* BaLaAlTe4(011) slab (P2_1/m, #11), Te termination above Ba, Te and Te: r2SCAN+rVV10 tensile surface stress averaged over directions 0.6 N/m
* YMgInS4 (Imma), Zn on In's site, in the growth that favours it most: r2SCAN with HSE06 band edges formation energy with Fermi level at valence band top (charge +1) 1.12 eV, formation energy with Fermi level at valence band top (charge 0) 1.51 eV, formation energy with Fermi level at valence band top (charge -1) 2.06 eV
* MnAlTe4 (P2/m, #10): r2SCAN+rVV10 layer net moment 2.89 μB per formula unit, layer thickness between outermost nuclei 3.34 Å, layer spacing in the crystal 6.31 Å, shortest contact between layers 3.84 Å
* stannite Cu2CoSnSe4(110) slab, Se termination above 2 Cu, from the bulk band edges: r²SCAN ionization potential 5.47 eV
* CuAsO3 (R-3), (0001) surface, ending in Cu over 3 O: r²SCAN outer atoms move out from slab middle (Cu) -0.32 Å
* Bi3Al5O12 (Ia-3d, #230), substitutional N on the O site (N_{O}): r2SCAN with HSE06 band edges (remark: further charges may be stable) transition level above valence band (0/-1) 1.11 eV, transition level below conduction band (0/-1) 3.25 eV
* W2C (Pbcn), dilute Sc solute on W's site: r²SCAN (remark: with a chemical potential of 0.0 eV for the replaced atom) heat of solution from its element -1.54 eV
* WMoS4(010) slab (Amm2, #38), 2 S termination above WMo: r2SCAN+rVV10 surface energy 0.18 J/m²
* Al0.492Pt0.508 (Fm-3m, #225), substitutionally disordered alloy: r²SCAN mixing energy -775.1 meV/atom, interaction parameter -3.101 eV per shared site, density 12.44 g/cm³, volume above Vegard's law -3.7 %
* AgIn(Se0.375S0.625)2 (I-42d, #122), substitutionally disordered alloy: r2SCAN+rVV10 mean nearest neighbour distances (Ag–Se) 2.66 Å, mean nearest neighbour distances (Ag–S) 2.53 Å, mean nearest neighbour distances (In–Se) 2.58 Å, mean nearest neighbour distances (In–S) 2.48 Å
* Pb3Bi2S6 (C2/m), (001) surface, ending in S over Pb, from the bulk band edges: r2SCAN+rVV10 electron affinity 4.49 eV
* (V0.875Ga0.125)2O3 (C2/c, #15), substitutionally disordered alloy: r2SCAN+U mean sizes of spin moments in atomic spheres (V) 1.47 μB